Simulation summary

compound & symmetry & method & lattice constant a [Å] & lattice constant b [Å] & lattice constant c [Å] \\
\hline
MgZr2 & C2/m & r2SCAN & 5.603 & 3.238 & 7.998 \\